{"formula": "tin germanide SnGe6", "sg": "No. 44", "case": "aluminum on the germanium site (Al_Ge) (site 2 of 7), 1 in 24", "xc": "HSE06", "remark": "doubtful: it includes the strain energy of another functional's geometry", "substitutional energy [eV]": 0.30}
{"formula": "intermetallic ZrTa5Mo6", "sg": "No. 71", "case": "(001) surface, 6.8 Å film", "xc": "r2SCAN", "electronic density of states near the Fermi level (within about 0.2 eV) [states/eV per atom]": 1.010}
{"formula": "intermetallic Pt4Ag", "sg": "No. 12", "xc": "r2SCAN", "Debye temperature from elastic wave velocities [K]": 235.6}
{"formula": "lead oxide PbO", "sg": "No. 62", "xc": "vdW-DF", "remark": "doubtful", "m_h* (harmonic average over directions) [m_0]": 1.548}
{"formula": "La3Al2O7", "sg": "I4/mmm", "xc": "HSE06", "electronic density of states near the Fermi level (within about 0.4 eV) [states/eV per atom]": 0.137}
{"formula": "intermetallic Co2Pd3Ni", "sg": "No. 156", "case": "(11-20) surface, 7.9 Å film", "xc": "r2SCAN", "net magnetization [μB per atom]": 0.95}
{"formula": "potassium lead zirconium selenide K2PbZrSe4", "sg": "No. 10", "case": "strontium on the potassium site (Sr_K) (site 1 of 2), 1 in 8", "xc": "LDA", "remark": "doubtful: it includes the strain energy of another functional's geometry", "substitutional energy [eV]": -0.76}
{"formula": "β-Co", "case": "substitutional silicon (Si_Co), 1 in 27", "xc": "r2SCAN", "remark": "doubtful", "net spin magnetic moment per cell [Bohr magnetons]": 45.65}
{"formula": "intermetallic Ru5Rh7", "sg": "No. 10", "case": "neutral helium in an interstitial position (He_i), 24-atom cell, Ru-rich", "xc": "r2SCAN", "ΔE_f [eV]": 5.24}
{"formula": "IrPTe", "sg": "No. 31", "case": "(010) surface, 4.9 Å film", "xc": "sX-LDA", "remark": "doubtful", "electron work function [eV]": 5.08}
{"formula": "alpha-Li2IrO3", "sg": "C2/m", "case": "(010) surface, 8.4 Å film", "xc": "PBEsol", "E_surf [J/m2]": 2.51}
{"formula": "intermetallic AgCuIn4", "sg": "No. 66", "case": "nickel on the copper site (Ni_Cu), 1 in 6", "xc": "r2SCAN", "a-axis lattice constant [angstrom]": 5.482, "lattice parameter b [angstrom]": 9.575, "lattice parameter c [angstrom]": 9.529, "average distance from the impurity site to the 10 nearest atoms [angstrom]": 2.800, "change in average atomic volume [%]": -0.544}
{"formula": "intermetallic YHfNi2Al4", "sg": "No. 38", "case": "(010) surface, 10.1 Å film", "xc": "r2SCAN", "electron work function [eV]": 4.20}
{"formula": "intermetallic FePd2Pt2", "sg": "No. 8", "xc": "r2SCAN+rVV10", "ΔE_f [eV per atom]": -0.17}
{"formula": "lanthanum rhodium aluminum germanide La2RhAl4Ge2", "sg": "No. 139", "case": "(100) surface, 6.4 Å film", "xc": "HSE06", "remark": "doubtful: it includes the strain energy of another functional's geometry", "E_surf [J/m2]": 1.26}
{"formula": "ordered Rb2Se0.25S0.25Te0.5", "sg": "No. 10", "xc": "MACE-MPA-0+D3(BJ) (machine-learned potential)", "bulk modulus B_0 [GPa]": 15}